Calculated properties

the second transition state in the aqueous cleavage of the Si-O bond of Si(CH2OH)(OH)2-OSiH3 (a cluster model of a low-k film or a silane's monolayer) by HF2⁻, 3 further explicit waters, etchant at 1 mol/L, associative path; at this point: Si-O breaks and H transfer by ωB97M-V/SMD//B3LYP-D4 => Si-O Wiberg bond order (bond to the leaving group) 0.30, intrinsic atomic orbital charge on the central Si 1.80 e, intrinsic atomic orbital charge on the leaving O -0.92 e
second transition state in the aqueous cleavage of the Si-O bond of Si(OH)3-OB(OH)2 (a cluster model of borosilicate glass) by HO2⁻ (keeping its O-O bond), 3 further explicit waters, etchant at 1 mol/L, associative path; at this point: Si-O breaks and H transfer by ωB97M-V/SMD//B3LYP-D4 => Si-O Wiberg bond order (bond to the leaving group) 0.14, intrinsic atomic orbital charge on the central Si 1.91 e, intrinsic atomic orbital charge on the leaving O -0.89 e